LAK on r2SCAN geometries gives a Zn atom (neighbours O at 1.92, 1.94, 1.95 and 1.98 Å; nearest metal Zn at 2.90 Å; 4.97 Å from the defect) at an O vacancy holding one H (charge 0; as H on metal; the missing O was bonded to 1 Ga and 2 Zn; nearest metals Zn at 1.6 Å, Ga at 1.9 Å, Zn at 1.9 Å, Zn at 3.1 Å and Zn at 3.5 Å) in amorphous GaZnO_x (Ga/Zn = 1/5) (remark: not checked against measurements; a learned potential made the glass; it may ionize in a larger cell; the isotropic part lacks core polarization; this form is never the stable one in HSE06) an isotropic ⁶⁷Zn hyperfine coupling of 14.5 MHz, a principal ⁶⁷Zn hyperfine value (smallest in size) of 13.1 MHz, a principal ⁶⁷Zn hyperfine value (middle in size) of 13.9 MHz and a principal ⁶⁷Zn hyperfine value (largest in size) of 16.7 MHz.

r2SCAN meta-GGA predicts that a Zn atom (neighbours O at 1.88, 1.93 and 2.02 Å; nearest metal In at 2.79 Å; 2.87 Å from the defect) at an O vacancy holding one H (charge 0; as H on metal; the missing O was bonded to 2 In and 1 Zn; nearest metals Zn at 2.0 Å, In at 2.1 Å, In at 2.6 Å, Zn at 2.8 Å and Zn at 3.0 Å) in amorphous In-Zn oxide (In:Zn = 1:5) (remark: not checked against measurements; a learned potential made the glass; it may ionize in a larger cell; the isotropic part lacks core polarization; this form is never the stable one in HSE06) has an isotropic ⁶⁷Zn hyperfine coupling of 205 MHz, a principal ⁶⁷Zn hyperfine value (smallest in size) of 192 MHz, a principal ⁶⁷Zn hyperfine value (middle in size) of 197 MHz and a principal ⁶⁷Zn hyperfine value (largest in size) of 226 MHz.

HSE06 on r2SCAN geometries predicts that a Zn atom (neighbours O at 1.88, 1.98 and 2.20 Å; H at 1.94 Å; nearest metal Zn at 2.59 Å; 1.68 Å from the defect) at an O vacancy holding one H (charge 0; as H on metal; the missing O was bonded to 1 Ga and 3 Zn; nearest metals Zn at 1.7 Å, Zn at 2.0 Å, Zn at 2.1 Å, Ga at 2.2 Å and Zn at 3.3 Å) in amorphous GaZnO_x (Ga/Zn = 1/2) (remark: not checked against measurements; a learned potential made the glass; the isotropic part lacks core polarization; this form is never the stable one in HSE06) has an isotropic ⁶⁷Zn hyperfine coupling of 121 MHz, a principal ⁶⁷Zn hyperfine value (smallest in size) of 112 MHz, a principal ⁶⁷Zn hyperfine value (middle in size) of 118 MHz and a principal ⁶⁷Zn hyperfine value (largest in size) of 134 MHz.